| crystal | case | theory | remark | reactive adsorption energy from the gas (negative if exothermic) [eV] |
|---|---|---|---|---|
| Si2H6 on clean Pt(111) | coverage 0.94 per nm², reacted: split into 2 × SiH (on Pt) and 4 × H (on Pt), 4 Si-H and 1 Si-Si bonds opened | RPBE | the same calculation in r2SCAN+rVV10 missed its lab check | -4.44 |
| 3-hexyne adsorbed on Si(100)-(2×1), with one OH and one H on each dimer, and every OH on the same side of the row | coverage 0.85 per nm², reacted: 2 of its C on 1 Si, inserted into a surface bond, and in the surface 1 Si-Si bond opened | ωB97M-V//r2SCAN+rVV10 | not checked against measurements; other products may be lower | -1.97 |
| AlMe3 adsorbed on amorphous SiO2 with 4.1 Si-CH3 per nm² | coverage 0.69 per nm², reacted: split into AlC2H6 (on O) and CH3 (on Si), 1 Al-C bond opened | rev-vdW-DF2//r2SCAN+rVV10 | not checked against measurements; one small patch, and a learned potential made the glass; counts from the monomer, though the vapour can be largely dimers; other products may be lower | -1.98 |
| CF3COOH adsorbed on hydroxylated monoclinic ZrO2(-111), with 4.5 bridging OH per nm² | coverage 0.75 per nm², reacted: split into C2O2F3 (on Zr) and H (on O), 1 O-H bond opened | RPBE-D3//r2SCAN+rVV10 | not checked against measurements; other products may be lower | -1.64 |